Calculated properties

CoSb3 (space group Im-3) was studied in B3LYP, where its elastic stiffness c33 equals 176 GPa, its elastic stiffness c44 equals 54.5 GPa and its elastic stiffness c66 equals 54.5 GPa.

Within revPBE+D3, GdPdBi (space group F4̄3m, no. 216) is found to have an elastic stiffness c33 of 142 GPa, an elastic stiffness c44 of 40.3 GPa and an elastic stiffness c66 of 40.3 GPa.